DFT results

When S on Si's site at the double Shockley stacking fault (6,2) on (0001) in SiC (space group P63mc) (4H polytype, Zhdanov numbers counted towards the Si face, charge 0) is calculated with HSE06 on r²SCAN geometries (VASP) (remark: not checked against measurements; a lower structure may be missing), the E$_{seg}$ (site nearest the SF plane vs. bulk k site, negative = bound) is -0.082 eV and the E$_{seg}$ at the lowest-energy site near the fault (referenced to the cubic site in the bulk, negative means bound) is -0.101 eV.
When In on Si's site in CoSi2 (space group Fm-3m) is calculated with r2SCAN meta-GGA (remark: not checked against measurements), the relative formation energy of In (most stable site = 0) under extreme Co-rich conditions, at which a native defect forms at no energy cost is 0.00 eV, the relative formation energy of In (most stable site = 0) under extreme Si-rich conditions, at which a native defect forms at no energy cost is 0.00 eV and the formation energy relative to the most stable In site, at the midpoint of the chemical potential range is 0.00 eV.
When the band of the Ge-C stretch of CH3 bonded to Ge (one mode per cell) at the reacting site after the step SiH3CH3(g) → SiH3* + CH3* (at neighbouring atoms of two dimers in one row (bare Ge and bare Ge)) on otherwise H-terminated Si(001)-2×1 (2.4 nm² cell) is calculated with r²SCAN+rVV10 (remark: the product may have lower forms), the harm. freq. is 566 cm-1 and the harmonic wavenumber after deuteration (H → D) is 521 cm-1.
We ran HSE06 hybrid DFT on an O vacancy near the interface of amorphous Al2O3 on amorphous InGaZnO4 (1.5 Å into the amorphous InGaZnO4 from interface 1, at a site bonded to 1 Ga + 2 In) (remark: one site in one model) and found that its total spin moment in charge state +2 is 0.00 μ_B and its smallest In-In interatomic distance across the vacant site (charge state +2) is 3.97 Å.
We ran HSE06//r²SCAN+rVV10 on initially bare bixbyite In2O3(111), after replacing 1.7 O per nm² by S (1.78 nm² cell) and found that its surface-modification-induced change in vacuum level relative to the electrostatic potential at the slab center is 0.34 eV.
We ran r²SCAN+rVV10 on polar orthorhombic (Pca21) ZrO2 ((111) film at +2% biaxial strain, uniform polarization reversal with the polar and spacer layers swapping roles) and found that its mean anion displacement relative to the cations is 0.527 Å and its effective charge of an anion over its travel is -1.96 e.
When the reaction BuCCH → C6H9* + H* (by C-H scission; BuCCH = 1-hexyne) on bare W(110) surface (1.13 nm² cell) is calculated with rev-vdW-DF2//r²SCAN+rVV10 (remark: not checked against measurements), the ΔE$_{r}$ for forming the adsorbed products from the non-interacting reactants is -4.60 eV.
When an O atom (bonded to 1 In and 2 Ga; 2.92 Å from the defect) at an O vacancy holding one H (charge +1; as H on metal; the missing O was bonded to 2 In and 2 Ga; nearest metals Ga at 1.8 Å, In at 2.1 Å, Ga at 2.3 Å, In at 2.5 Å and In at 3.6 Å) in amorphous phase of InGaZnO$_{4}$ (270 K/ps quench) is calculated with HSE06 on r²SCAN geometries (remark: such values missed their lab check; a learned potential made the glass), the ¹⁷O quadrupolar coupling constant C_Q is 5.31 MHz.
When a freestanding (001)-oriented Hf$_{0.5}$Zr$_{0.5}$O$_{2}$ thin film 6 cation layers thick, cut from the ferroelectric orthorhombic Pca2_1 phase (polar axis c, Hf and Zr in alternate planes, with 1 × (OH⁻ added on the positive face and H⁺ added on the negative face) per 26 Å² cell) is calculated with HSE06 on r²SCAN+rVV10 geometries (remark: not checked against measurements), the surface energy (mean of both faces, relative to the crystal and free H2O at 0 K) is 1.21 J m-2, the energy above the monoclinic bulk (space group P21/c), with H$_{2}$O referenced to the free molecule at 0 K is 399.9 meV per cation and the E$_{rel}$ of the parent crystal (reference: bulk monoclinic P21/c) is 67.1 meV per cation.
We ran HSE06 hybrid DFT on the point defect Ti$_{i}$ in wurtzite gallium nitride (space group P6$_{3}$mc, no. 186) (charge +3, spin 1/2, about Cs symmetry, nucleus: Ga with 4 N at 1.94 to 2.00 Å, 3.64 Å from the atom with the most spin, mean of 2 alike) (remark: the isotropic part lacks core polarization) and found that its isotropic hf interaction constant a of ⁶⁹Ga is 10.4 MHz and its axial hyperfine coupling constant b of ⁶⁹Ga (with A∥ = a + 2b) is 0.91 MHz.
We ran r²SCAN+rVV10 on a shorted capacitor of wurtzite Al0.67Sc0.33N (0001) between Mo(110) electrodes (8 cation planes thick, ordered alloy with zigzag chains of the rarer cation, bcc Mo strained to fit the film, abrupt single-domain model, with 2/3 N added for each outermost cation at its top interface, polarized toward the top interface) (remark: not checked against measurements; includes any change in the interface's reconstruction) and found that its energy of the N-enriched interface relative to the stoichiometric one (N$_{2}$ reservoir at 0 K, no corrections) is -2.04 eV per N added.
We ran LAK on r²SCAN geometries on an O atom (bonded to 2 In and 3 Zn at 1.97 to 2.37 Å) in amorphous In-Zn oxide (In:Zn = 1:1) (defect-free, quenched sample 4) (remark: such values missed their lab check; a learned potential made the glass) and found that its ¹⁷O quadrupolar coupling constant C_Q is -1.59 MHz.
When the antiphase boundary on (110) in InP (space group F-43m) (after sliding sideways from the ideal structure, under 3% tensile strain along the plane's normal, counting the work against that constant stress, repeated every 30 Å) is calculated with TASK on r²SCAN geometries (remark: not checked against measurements), the calculated BGN is 0.474 eV, the valence band maximum relative to that of the perfect crystal is 0.407 eV and the E$_{CBM}$ − E$_{CBM}$(perfect crystal) is -0.067 eV.
When the gas-phase reaction AsPh3 → AsPh2 + Ph is calculated with a collision-limit estimate on r²SCAN-D4//PBE0-D3(BJ) (remark: not checked against measurements), the log10 of an upper bound on the high-pressure rate constant in s⁻¹ at 200 °C is -10.2, the log10 of an upper bound on the high-pressure rate constant in s⁻¹ at 300 °C is -4.8 and the log10 of an upper bound on the high-pressure rate constant in s⁻¹ at 400 °C is -1.0.
We ran scalar-relativistic CCSD(T) on an isolated pair of neutral Cl and Ar atoms (lowest electronic state found, relative to the separate atoms) (remark: not checked against measurements) and found that its potential energy of interaction with the atoms 0.5 Å apart is 742.7 eV, its potential energy of interaction with the atoms 0.6 Å apart is 455.6 eV, its potential energy of interaction with the atoms 0.7 Å apart is 301.6 eV, its potential energy of interaction with the atoms 0.8 Å apart is 204.0 eV, its potential energy of interaction with the atoms 0.9 Å apart is 133.9 eV and its potential energy of interaction with the atoms 1 Å apart is 86.69 eV.
We ran PBE0-D3(BJ)//ωB97X-D3(BJ) on the gas-phase EI fragmentation pathway NbF$_{5}$(AsH$_{3}$) + e⁻ → NbF$_{4}$(AsH$_{3}$) + F⁺ + 2e⁻ (remark: not checked against measurements) and found that its thermodynamic threshold energy at 0 K is 22.62 eV.
We ran DFT (PBEsol) on TiO$_{2}$:Al,F (rutile, 2 Al_Ti + 2 F_O in 8 f.u.) (lowest arrangement found, stress-free, space group Cm, the ideal rutile cell's axes a ≤ b) (remark: the same calculation in PBEsol on the r2SCAN+rVV10 structure missed its lab check) and found that its clamped-ion permittivity ε$_{∞}$,a is 5.32, its clamped-ion permittivity along the b axis is 5.32 and its clamped-ion dielectric constant in the c direction is 6.50.
When the type A step (close-packed edge, {100}-type riser) between (111) terraces of nickel disilicide (NiSi$_{2}$) (fluorite structure, unreconstructed, terrace ending in a whole Si-Ni-Si layer, one layer high, from the vicinal (112) surface with terraces 8.8 Å wide, second lowest-energy edge termination in PBEsol at midway chemical potentials, whose least coordinated atom is Si with 5 neighbours, with 1 more Si atom per period than the crystal and its terraces would have, for the Si atom with 6 neighbours within 2.80 Å) is calculated with DFT (PBEsol), the outward relaxation perpendicular to the vicinal surface relative to the bulk-terminated position is -0.08 Å and the mean signed deviation of bond lengths from their bulk values is -1.7 %.
When a surface Ru atom (bonded to 6 Al and 4 Ru, and to Si and Cl of the adsorbate; 0.2 Å above the adsorbate-free surface's top heavy atom; one of 2 alike) beside reacted Si2Cl6 (split into Cl3Si2 (on Ru) and 3 × Cl (on Al and Ru)) on bare RuAl(110) (coverage 1.00 per nm²) is calculated with PBEsol ΔSCF on r²SCAN+rVV10 geometries (remark: its lab check passed, but had no case like this; its calibration, in a metal, may not carry over; other products may be lower), the Ru 3d5/2 core-level binding energy (CLBE, Fermi-level reference, aligned to one measured peak) is 279.03 eV.
We ran rev-vdW-DF2 on an ordered monolayer of the carboxylic acid C7H5F9O2 (R-COOH → RCOO* + H*, R = 1H,1H,2H,2H-perfluorohexyl, H* on a surface anion) on clean Cu$_{2}$O(111) surface (remark: not checked against measurements; a non-stoichiometric surface may be more stable; a small difference, which magnifies errors; at one density or more, protons moved, so the layer isn't quite the equation's product; at one density or more, includes a rearrangement of the surface) and found that its energy change per molecule added on taking the packing density from 1.61 to 2.15 per nm² (negative if energy is released) is -1.6 eV and its energy change per molecule added on taking the packing density from 2.15 to 3.23 per nm² (negative if energy is released) is -2.0 eV.
When the fragmentation of surface-bound CHOH into CH and OH adsorbates on ZrSi$_{2}$(021) (Si as the terminating layer, unit cell edges c < a < b) is calculated with r²SCAN+rVV10//rev-vdW-DF2 (remark: the same calculation in rev-vdW-DF2 missed its lab check), the transition-state energy relative to the adsorbed reactant is 1.00 eV.
We ran r²SCAN ΔSCF on r²SCAN+rVV10 geometries on a C atom (in C9H21O3Ti; bonded to 3 H and C; one of 6 alike) of the adsorbed product of the step O-H* + Ti(OiPr)4 → O-Ti(OiPr)3* + iPrOH on hydroxylated monoclinic HfO2(-111), with 2.3 terminal OH and 2.3 bridging OH per nm² (coverage 0.76 per nm²) (remark: its lab check passed, but had no case like this; the product may have lower forms) and found that its C 1s binding energy (referenced to the vacuum level of the adsorbate-free surface, calibrated to one measured line) is 289.81 eV.
When ClF$_{3}$ over Ru(0001) partly covered by a (2×2) O adlayer of one-quarter monolayer in hcp threefold hollows (coverage 0.99 per nm², reacted: split into Cl (on Ru) and 3 × F (on Ru), 3 Cl-F bonds opened) is calculated with vdW-DF2 (remark: not checked against measurements; other products may be lower), the energy change on reactive adsorption of the gas-phase molecule (negative if exothermic) is -8.77 eV.
When the reaction PH3(g) → PH2* + H* (dissociative adsorption) at the two atoms of one dimer (bare Si and bare Si) on clean Si(001)-2×1 with a single P atom immediately beneath the site (2.36 nm² cell) is calculated with rev-vdW-DF2//r²SCAN+rVV10 (remark: r2SCAN+rVV10 missed its lab check on barriers; the adsorbed state is at another site), the surface reaction barrier from the adsorbed reactant, E$_{act}$ is 0.70 eV.